PW6B95-D3(BJ)//ωB97X-D3(BJ) gives the gas-phase reaction SiCl3(CH2CH2CH3) + cyclo[NHSiH2NHSiH2] → SiCl2(CH2CH2CH3)(NHSiH2NHSiH2Cl) (second reactant: a molecular model of a silazane ring of two Si; surface modeled: silicon nitride) (remark: not checked against measurements; a structure keeps a stray imaginary mode; part of the path wasn't followed, so the barrier may be higher) an activation enthalpy ΔH‡ at 298 K for the singlet pathway from isolated reactants of 23.8 kJ/mol. CCSD(T)//PBE0-D3(BJ) gives the gas-phase reaction Al(C2H5)2Cl → AlH(C2H5)Cl + C2H4 (remark: the same calculation in ωB97M-V missed its lab check on main-group barriers) an enthalpy of activation at 298 K for a single step of 141.8 kJ/mol.